Calculated properties

Al$_4$Ni$_3$Ru [P4/mmm] / r²SCAN+rVV10 / E$_{form}$: -0.69 eV per atom
B2 AlIr, Sn substituting for Ir (SnIr), 1 in 16 / r²SCAN+rVV10 (remark: doubtful: it includes the strain energy of another functional's geometry) / ΔE$_{sub}$: 4.94 eV